Simulation summary

r²SCAN+rVV10 predicts that C4H12F2Ga2N2O8P2 in P-1 has a number of 2p electrons per oxygen atom in filled states of 5.0, an occupied O 2p band centre relative to the VBM of -2.57 eV, a number of 2p electrons per fluorine atom in filled states of 5.6 and an occupied F 2p band centre relative to the VBM of -2.24 eV.
r²SCAN+rVV10 predicts that Tl2Hg2PdBr8 in C2/m has a number of 6s electrons per thallium atom in filled states of 2.0, an occupied Tl 6s band centre relative to the VBM of -3.63 eV, a number of 6p electrons per thallium atom in filled states of 0.8, a number of 5d electrons per mercury atom in filled states of 9.9, an occupied Hg 5d band centre relative to the VBM of -6.38 eV and a number of 4d electrons per palladium atom in filled states of 8.9.
r²SCAN gives Zn2GaAsO6 in C2/c a number of 4s electrons per arsenic atom in filled states of 0.7, an occupied As 4s band centre relative to the VBM of -9.44 eV, a number of 4p electrons per arsenic atom in filled states of 1.2, an occupied As 4p band centre relative to the VBM of -5.40 eV, a number of 2p electrons per oxygen atom in filled states of 5.1 and an occupied O 2p band centre relative to the VBM of -2.72 eV.
r²SCAN gives AuIrS2 in P63/mmc a number of 5d electrons per gold atom in filled states of 9.6, an occupied Au 5d band centre relative to the VBM of -3.21 eV, a number of 5d electrons per iridium atom in filled states of 7.6, an occupied Ir 5d band centre relative to the VBM of -2.72 eV, a number of 3p electrons per sulfur atom in filled states of 4.4 and an occupied S 3p band centre relative to the VBM of -4.46 eV.
r²SCAN predicts that Y3Zn8In in R3m has a number of 4d electrons per yttrium atom in filled states of 2.7, an occupied Y 4d band center relative to the Fermi level of -2.13 eV, a number of 3d electrons per zinc atom in filled states of 10, an occupied Zn 3d band center relative to the Fermi level of -7.58 eV, a number of 5s electrons per indium atom in filled states of 1.4 and an occupied In 5s band center relative to the Fermi level of -5.97 eV.
r²SCAN predicts that Sr2InGe2 in P4/mbm has a number of 4p electrons per germanium atom in filled states of 3.4 and an occupied Ge 4p band center relative to the Fermi level of -1.98 eV.
r²SCAN gives PbTbCuSe3 in Pnma a number of 6s electrons per lead atom in filled states of 2.0, an occupied Pb 6s band centre relative to the VBM of -7.79 eV, a number of 6p electrons per lead atom in filled states of 1.5, a number of 5d electrons per terbium atom in filled states of 1.9, a number of 3d electrons per copper atom in filled states of 9.7 and an occupied Cu 3d band centre relative to the VBM of -1.88 eV.
r²SCAN+rVV10 gives Cs2HgTaBr6 in Pmmn a number of 5p electrons per cesium atom in filled states of 6.0, an occupied Cs 5p band centre relative to the VBM of -9.00 eV, a number of 5d electrons per mercury atom in filled states of 10, an occupied Hg 5d band centre relative to the VBM of -5.72 eV, a number of 5d electrons per tantalum atom in filled states of 3.5 and a number of 4p electrons per bromine atom in filled states of 5.5.